Computed values

At the LDA level, CoIr3Ru3 [Cm, no. 8] (spiral order, spins rotating in 120° steps) shows a DOS near EF (about ±0.4 eV) of 1.145 states/eV per atom and a largest on-site spin moment of 0.217 μ_B.